Simulation summary

hexagonal Ti4AlSiC2 (P-6m2); MACE-MPA-0 (machine-learned potential); c44: 104.9 GPa; Poisson's ratio (Hill): 0.235; polycrystalline longitudinal elastic wave velocity vl: 8.171 km s⁻¹; shear sound speed (polycrystalline): 4.807 km s⁻¹; ΘD (elastic): 667.8 K
trigonal HfTaN2 (P-3m1); PET-OMAD-S (machine-learned potential); c44: 151.8 GPa; Poisson's ratio (Hill): 0.270; polycrystalline longitudinal elastic wave velocity vl: 5.798 km s⁻¹; shear sound speed (polycrystalline): 3.256 km s⁻¹; ΘD (elastic): 482.7 K
LiFeTi2O6 (R3); rigid-ion Morse (force field) (remark: not the ground state); c44: 66.66 GPa; Poisson's ratio (Hill): 0.282; polycrystalline longitudinal elastic wave velocity vl: 8.304 km s⁻¹; shear sound speed (polycrystalline): 4.575 km s⁻¹; ΘD (elastic): 702.9 K
tetragonal ordered AlAs0.4Sb0.6 (I-4m2); PET-OMAD-S+D3(BJ) (machine-learned potential); c44: 41.30 GPa; Poisson's ratio (Hill): 0.283; Vickers hardness predicted by an empirical model: 4.664 GPa; polycrystalline longitudinal elastic wave velocity vl: 4.928 km s⁻¹; shear sound speed (polycrystalline): 2.712 km s⁻¹; ΘD (elastic): 304.9 K
tetragonal YCuMnGe2 (I-4m2); MACE-MPA-0 (machine-learned potential); c44: 54.17 GPa; Poisson's ratio (Hill): 0.268; polycrystalline longitudinal elastic wave velocity vl: 4.814 km s⁻¹; shear sound speed (polycrystalline): 2.709 km s⁻¹; ΘD (elastic): 345.6 K
ZnIn2Se4 (R3m); vdW-DF-cx; c44: 7.45 GPa; Poisson's ratio (Hill): 0.382
ScPdCuSn (F-43m); HSE12s; c44: 70.84 GPa; Poisson's ratio (Hill): 0.360
Li2ScAlO4 (I-42m); PET-OMAD-S (machine-learned potential); c44: 65.79 GPa; Poisson's ratio (Hill): 0.288; polycrystalline longitudinal elastic wave velocity vl: 7.301 km s⁻¹; shear sound speed (polycrystalline): 3.984 km s⁻¹; ΘD (elastic): 595.7 K